First-principles data

Han purple (BaCuSi₂O₆) (I4/mmm), neutral oxygen-site vacancy, O-rich | DFT (r2SCAN) | formation enthalpy: 4.83 eV
TiGeTe₄ (Cmc2₁), neutral germanium-site vacancy, Ge-rich | r2SCAN+rVV10 | formation enthalpy: 1.06 eV
ZnBe2S3 (Fdd2), neutral S vacancy, S-rich | DFT (r2SCAN) | formation enthalpy: 3.96 eV
HoPdSn (Pnma), neutral Sn vacancy, Sn-rich | DFT (r2SCAN) | formation enthalpy: 2.74 eV
CaHgO2 (R-3m), neutral O vacancy, O-rich | DFT (r2SCAN) | formation enthalpy: 2.62 eV
CsCl-type ZrOs, neutral osmium-site vacancy, Os-rich | DFT (r2SCAN) | formation enthalpy: 1.57 eV
InGa₂AlO₆ (C2/c), neutral oxygen-site vacancy, O-rich | DFT (r2SCAN) | formation enthalpy: 4.40 eV
Cd₃In₂Se₆ (R3), neutral cadmium-site vacancy, Cd-rich | r2SCAN+rVV10 | formation enthalpy: 2.66 eV
Hf₂Si (I4/mcm), neutral hafnium-site vacancy, Hf-rich | DFT (r2SCAN) | formation enthalpy: 4.75 eV
LiN₂ (P6₃/mmc), neutral nitrogen-site vacancy, N-rich | DFT (r2SCAN) | formation enthalpy: 3.12 eV
YBi₂Cu₂O₄Se₂ (I4/mmm), neutral selenium-site vacancy, Se-rich | r2SCAN+rVV10 | formation enthalpy: 1.93 eV
Ti₄InN₂ (Cmcm), neutral nitrogen-site vacancy, N-rich | DFT (r2SCAN) | formation enthalpy: 4.39 eV